crystal & system & theory & remark & average W–H bond length between deposited atoms and the substrate [Å] \\
\hline
bcc W(110) with an ordered adlayer of one H atom per primitive surface cell & (1×1) surface cell & DFT (r2SCAN) & the layer's order was imposed & 1.99 \\